First-principles data

crystal & space group & system & method & remark & result \\
\hline
BiGeTe3 & R-3, no. 148 & - & HSE06 & - & atomic volume 36.5 Å^3/atom \\
AgInS2 & R-3m & - & r²SCAN & - & low-frequency dielectric constant 24.7 \\
InGa2N3 & Cc & - & r2SCANh & - & calculated bandgap energy 1.97 eV \\
Mg14N9O12Ti7 & P3m1, no. 156 & - & r²SCAN & - & calculated bandgap energy 0.00 eV \\
B2 GaNi & Pm-3m, no. 221 & wavelength: 633, thickness: 10 & r²SCAN & - & minimum principal-axis plasma energy ħω_p,min 7.38 eV; intermediate-to-maximum principal plasma frequency ratio 1; R at 633 nm 38 %; localized surface plasmon resonance quality factor −ε_1/ε_2 at 633 nm 0.00; L* 72; colour coordinate a* -7 \\
LuMg2S3 & P-3m1 & - & r²SCAN & - & ΔE_f -1.74 eV per atom \\
Ag2MgTe2 (110) surface & Fdd2, no. 43 & - & r2SCAN+rVV10 & - & surface formation energy 0.36 J/m^2 \\
Au4Ba3Ga4 (105) surface & Immm, no. 71 & - & r²SCAN & - & surface formation energy 0.68 J/m^2 \\
Ca2AgNi2V2O8(AsO4) & Ibca & - & r2SCAN+U & - & density ρ 4.72 g/cc; decomposition energy (negative if stable) 10 meV per atom \\
AgIrS2 & R3m & - & HSE06 & - & atomic volume 18.5 Å^3/atom \\
O6SnTa2 & Cm, no. 8 & - & r²SCAN & - & density ρ 7.67 g/cc; decomposition energy (negative if stable) 8 meV per atom; atomization energy per atom 6.76 eV per atom \\
C6Cs2N6ReSc (410) surface & Fm-3m, no. 225 & - & r2SCAN+rVV10 & perhaps lowered by a distortion & surface formation energy 0.73 J/m^2 \\
Li4IrGa2 & R-3m & - & r²SCAN & - & ΔE_f -0.38 eV per atom \\
NaI & P63/mmc & (10-10) surface & r²SCAN & - & surface formation energy 0.12 J/m^2 \\
Rb2Mo2O7 & P-3m1 & - & r²SCAN & - & ΔE_f -2.18 eV per atom \\
lithium metagallate (LiGaO2) & P212121, no. 19 & wavelength: 193, thickness: 1200, diameter: 40, bias: 3, gap: HSE06, bands: semilocal & AMSET (on r2SCAN's bands) & - & photodiode electron mobility μ_n 139.4 cm²/(V s); μ_p in the photodiode 13.1 cm²/(V s) \\
SrAl2As2 & P63/mmc & - & r²SCAN & - & atomic volume 24.8 Å^3/atom \\
C2HfTa (110) surface & P4/mmm, no. 123 & - & r²SCAN & - & electron work function 3.42 eV \\
Ag3Cs2 & P-3m1, no. 164 & spin-orbit: if heavy & anisotropic Eliashberg theory in r2SCAN & - & T_c (anisotropic Eliashberg, r2SCAN, any SOC correction included) 0.7 K \\
AsCs3Te3 (211) surface & P213, no. 198 & - & r2SCAN+rVV10 & perhaps lowered by a distortion & surface formation energy 0.24 J/m^2 \\
NiPt3Si4 & P21/m & (012) surface, no spin & r²SCAN & - & surface formation energy 1.30 J/m^2 \\
FeGdO6PbTi & Pc, no. 7 & - & r²SCAN & - & atomic volume 11.9 Å^3/atom \\
BaZn5 & P6/mmm & (11-20) surface & r²SCAN & - & surface formation energy 0.62 J/m^2 \\
Mg2Sr Laves phase & - & - & phonons alone in r2SCAN, at 300 K & - & electron mean free path λ at 300 K (r2SCAN, with any SOC correction) 10.4 nm; resistivity due to electron-phonon scattering at 300 K 22.71 uOhm cm \\